DFT results

- Mg2STe (space group R3m), neutral S vacancy, 64-atom cell, from the pure elements: PBEsol+D3(BJ) (remark: doubtful: it includes the strain energy of another functional's geometry) formation energy 4.69 eV